Computed values

When orthorhombic Ga2Zn3Ni3 (space group Pmmm) is calculated with r2SCAN meta-GGA, the bulk modulus is 147 GPa.
When orthorhombic AlPt2Mn (space group Cmmm) is calculated with HSE06 hybrid DFT (remark: not the ground state), the bulk modulus is 182 GPa.
When Co4Fe3Ni (space group P-4m2) is calculated with SevenNet-l3i5 (machine-learned potential), the bulk modulus is 198 GPa.
When orthorhombic Cr2MnB4 (space group Immm) is calculated with MACE-MPA-0 (machine-learned potential), the bulk modulus is 287 GPa.